Simulation summary

Compound, Space group, Theory, Remark, Formation energy [eV/atom], observed
scandium oxide (Sc₂O₃), "R3̄c, rhombohedral", DFT (r2SCAN), -, -3.8, Sc2O3 (Ia-3): formation enthalpy = -1906.7 kJ/mol (298 K)
Fe₂As₂N₃Br₃, "P1, triclinic", MS0, doubtful: it includes the strain energy of another functional's geometry, 0.1, -